1. Cu diffusion along the Σ9 (221)[1-10] symmetric tilt grain boundary in fcc Au: r2SCAN meta-GGA (remark: this method missed its lab check; may depend on the cell's width) activation energy in the easiest direction minus the bulk value -0.32 eV, activation energy in the easiest direction minus the bulk value, plus the segregation energy -0.32 eV
2. amorphous Ga₂O₃ (a-Ga₂O₃), Ga atom (neighbours O at 1.87, 1.91, 1.91 and 2.01 Å; H at 1.72 Å; nearest metal Ga at 2.86 Å; 1.72 Å from the defect) at an O vacancy holding one H (charge -1; as H on metal; the missing O was bonded to 3 Ga; nearest metals Ga at 1.8 Å, Ga at 1.9 Å, Ga at 2.4 Å, Ga at 3.3 Å and Ga at 3.6 Å): r²SCAN ΔSCF (remark: not checked against measurements; a learned potential made the glass; metals trap two of the electrons, and in HSE06 such forms are almost never as stable as charge +1; without the cell's charged background, about 0.2 eV higher per unit of positive charge) Ga 2p core-level binding energy shift relative to the Ga average in the defect-free film 0.39 eV
3. bimolecular gas-phase exchange TiI₄ + Zn(C₂H₅)₂ → Ti(C₂H₅)I₃ + Zn(C₂H₅)I: ωB97X-D3(BJ) ΔS‡(298 K, 1 bar) relative to separated reactants on the singlet surface -174.9 J/(mol K), ΔZPVE from the separated reactants to the singlet TS 1.3 kJ/mol
4. monoclinic hafnium oxide [P2₁/c, monoclinic], H substitutional on O (H_{O}), threefold O site, charge -1, H relaxed off the site, no free-carrier scattering, averaged over directions: r²SCAN + T-matrix and Boltzmann transport (remark: this method missed its lab check on dopants that give free carriers; the defect's scattering is probably a little low; the change in the bonds probably reaches beyond the atoms calculated; the host's anharmonic force constants fit less well than usual) critical defect concentration for a 10% drop in κL at 300 K 3e+19 cm⁻³, critical defect concentration for a 50% drop in κL at 300 K 5.2e+20 cm⁻³
5. amorphous In₂O₃ (a-In₂O₃), In atom (bonded to 5 O at 2.05 to 2.30 Å), defect-free, quenched sample 2: HSE06 on r²SCAN geometries (remark: such values missed their lab check, which had only other elements; a learned potential made the glass) ¹¹⁵In quadrupolar coupling constant C_Q -127 MHz
6. CaCu5-type LaCu₅: r²SCAN + spin-orbit coupling (remark: not checked against measurements) squared Drude plasma frequency (ħω_p)² along a 16.3 eV², (ħω_p,c)² 43.0 eV²
7. CH3O adsorbed on Si-terminated ZrSi2(021) (axes c < a < b): rev-vdW-DF2 nearest-neighbour O_ads–Si_surf distance 1.75 Å, nearest-neighbour O_ads–Zr_surf distance 2.25 Å, d_C–H of the adsorbed species 1.10 Å, d_C–O of the adsorbed species 1.44 Å
8. Se vacancy near the interface of amorphous HfO2 on monolayer WSe2, 1.6 Å into the monolayer WSe2 from interface 1: TASK (remark: one site in one model; one charge is only metastable; the same calculation in HSE06 missed its lab check) (-1/-2) charge transition level above the VBM of monolayer WSe₂ 1.68 eV
9. Ru(0001), with a quarter layer of O in hcp hollows (2×2), N atom (bonded to N and C, and to Ru of the surface) of intact adsorbed benzotriazole, coverage 0.99 per nm²: PBEsol ΔSCF on r²SCAN+rVV10 geometries (remark: its lab check passed, but had no case like this) N 1s core-level binding energy (CLBE, Fermi-level reference, aligned to one measured peak) 399.25 eV
10. gaseous InHCl, name: chlorohydridoindium: ωB97M-V//ωB97X-D3(BJ) indium 5s content of the orbital vacated by vertical electron removal 32 %, indium 5p content of the orbital vacated by vertical electron removal 31 %, hydrogen 1s content of the orbital vacated by vertical electron removal 17 %, chlorine 3p content of the orbital vacated by vertical electron removal 14 %, fraction of the orbital vacated by vertical ionization not spanned by the occupied free-atom shells 7 %, r.m.s. radius of the orbital that loses an electron on vertical ionisation 1.9 Å
11. bimolecular gas-phase exchange ScCl₃ + SiH₂I₂ → ScCl₂I + SiH₂ClI: transition-state theory with Eckart tunneling on PBE0-D3(BJ)//ωB97X-D3(BJ) (remark: not checked against measurements) log10 k at 100 °C (high-pressure limit, k in cm³ molecule⁻¹ s⁻¹) -15.9, log10 k at 200 °C (high-pressure limit, k in cm³ molecule⁻¹ s⁻¹) -15.7, log10 k at 300 °C (high-pressure limit, k in cm³ molecule⁻¹ s⁻¹) -15.6, log10 k at 400 °C (high-pressure limit, k in cm³ molecule⁻¹ s⁻¹) -15.5
12. gaseous RhCl3, name: rhodium trichloride: ωB97M-V without VV10//ωB97X-D3(BJ) (remark: a ground state's spin is unsure) dipole moment 2.26 D
13. free pair of neutral tin and gold atoms, lowest electronic state found, classical scattering by the repulsive part of the potential, Sn striking Au at rest, by laboratory energy: scalar-relativistic r²SCAN (remark: not checked against measurements) nuclear stopping cross section at 160 eV 433 eV Å², nuclear stopping cross section at 481 eV 861 eV Å², nuclear stopping cross section at 1603 eV 1650 eV Å², nuclear stopping cross section at 4808 eV 2790 eV Å²
14. Cl on O's site in amorphous In-Ga-Zn oxide (In:Ga:Zn = 4:2:3), at an O site originally bonded to Zn at 2.08 Å, In at 2.11 Å, In at 2.18 Å, In at 2.21 Å: HSE06 hybrid DFT (remark: a learned potential made the glass; not checked against measurements; one site in one model) ΔE_rxn of O vacancy filling (½Cl₂ reference, charge 0 → +1, EF = EC, negative when favored) -1.30 eV, ΔE_rxn of O vacancy filling (½Cl₂ reference, charge +2 → +1, EF = EC, negative when favored) -1.15 eV
15. a-Si₃N₄ with 4.3 NH₂/nm² and 4.3 NH/nm², reaction Hhfac → C5HO2F6* + H* (Hhfac = hexafluoroacetylacetone (enol)), 1.16 nm² cell, gas at 10 Pa: transition-state theory on r²SCAN+rVV10 (remark: this method missed its lab check on sticking probabilities; its edge-sharing tetrahedra may be unusually reactive; no saddle was found; one patch of a glass that a learned potential made; the product can fall back, so it assumes a further step that takes 1 s; the slab has a lower form) log10 of the site-normalized net reaction rate in s⁻¹ at 150 °C, with competing channels neglected 2.1, log10 of the site-normalized net reaction rate in s⁻¹ at 250 °C, with competing channels neglected -1.0, log10 of the site-normalized net reaction rate in s⁻¹ at 350 °C, with competing channels neglected -3.0, log10 of the site-normalized net reaction rate in s⁻¹ at 450 °C, with competing channels neglected -4.5
16. O₂* → 2 O* on Cp-precovered Rh(111) (1.9 Cp/nm²), 1.57 nm² cell: RPBE//rev-vdW-DF2 forward activation barrier from the adsorbed reactant 0.09 eV, reverse barrier referenced to the products adsorbed separately 2.46 eV
17. wurtzite-phase GaN, (0001) film at -2% biaxial strain, lowest unconstrained path found for polarization reversal in 48 formula units: HSE06 on r²SCAN+rVV10 geometries calculated energy band gap (at the transition state) 3.35 eV
18. solid Ce(C5HMe4)3 (C5HMe4 has SMILES Cc1c(C)c(C)[cH-]c1C), molecular crystal, space group R-3, 2 formula units per primitive cell: PBE0-D4//rev-vdW-DF2 (remark: the same calculation in rev-vdW-DF2 missed its lab check on differences between like compounds; melting and decomposition are ignored; this method overstates metal-organics' vapor pressures, on average over tenfold) log10 vapour pressure (Pa) at 25 °C -4.0, log10 vapour pressure (Pa) at 200 °C 3.9, log10 vapour pressure (Pa) at 250 °C 5.1, log10 vapour pressure (Pa) at 300 °C 6.1, sublimation point at 1 Torr 419 K
19. 2-atom Rh cluster on bare Si0.5Ge0.5(100), with buckled dimers (p(2×2)), lowest form found, including any reaction with the surface: DFT (PBEsol) (remark: the same calculation in r2SCAN+rVV10 missed its lab check; an atom lies within the surface; includes the cost of raising sunken adatoms to the surface; it reacts with the surface, and a lower structure may well be missing) energy released per atom when isolated adatoms aggregate into the cluster (positive if exothermic) -0.04 eV
20. H interstitial in an amorphous In-Zn mixed oxide (In:Zn = 1:1 by moles of metal), mean over sites: HSE06 hybrid DFT (remark: a learned potential made the glass; probably too shallow; leaves out levels buried in the valence band, so may be too shallow; some of its traps are shallow in r2SCAN, and may ionise in a larger cell) filled Kohn-Sham level of H relative to the conduction band minimum, charge -1 -1.53 eV
21. gaseous MoO(NMe2), name: (dimethylamido)oxomolybdenum: binary-encounter-Bethe (BEB) theory on Hartree-Fock orbitals with an ωB97M-V threshold (remark: not checked against measurements; Hartree-Fock's electronic state may differ from DFT's) ionization rate constant Kiz for Maxwellian electrons at Te = 2 eV 6.3e-16 m³/s, ionization rate constant Kiz for Maxwellian electrons at Te = 3 eV 3.7e-15 m³/s, ionization rate constant Kiz for Maxwellian electrons at Te = 5 eV 2e-14 m³/s, ionization rate constant Kiz for Maxwellian electrons at Te = 10 eV 9.3e-14 m³/s
22. CH₂CC(ads) on W(110): rev-vdW-DF2 (remark: this method missed its lab check) energy of formation from CH₄(g) and H₂(g) 1.98 eV
23. amorphous indium gallium oxide with an atomic In:Ga ratio of 1:5, O atom (bonded to 3 Ga; 2.71 Å from the defect) at interstitial H (charge -1; as H on metal; nearest metals Ga at 1.6 Å, Ga at 2.6 Å, Ga at 3.1 Å, Ga at 3.2 Å and Ga at 3.3 Å): LAK on r²SCAN geometries (remark: such values missed their lab check; a learned potential made the glass; usually not the lowest form at this charge) nuclear quadrupole coupling constant C_Q of ¹⁷O 3.83 MHz
24. amorphous indium gallium oxide with an atomic In:Ga ratio of 1:1, O atom (bonded to 3 In; to 3 In and 1 Ga without the defect; 2.95 Å from the defect) at an O vacancy holding one H (charge -1; as H on metal; the missing O was bonded to 3 In; nearest metals In at 1.6 Å, In at 2.1 Å, Ga at 3.1 Å, In at 3.5 Å and In at 3.6 Å): r2SCAN meta-GGA (remark: such values missed their lab check; a learned potential made the glass; it may ionize in a larger cell; metals trap two of the electrons, and in HSE06 such forms are almost never as stable as charge +1) nuclear quadrupole coupling constant C_Q of ¹⁷O 4.61 MHz, ηQ 0.37